HSE predicts that MgO$_5$Zr$_2$ (space group Cmcm) has a strongest infrared line in HSE06 of 534 cm⁻¹, a strength of the strongest infrared line in HSE06 of 1530 km/mol per formula unit, a strength per volume of all the infrared lines in HSE06 of 76.83 km/mol per Å³, a share of the strongest infrared line in the strength of all, in HSE06 of 19 % and a highest vibration at Γ, without the longitudinal shift, in HSE06 of 736 cm⁻¹.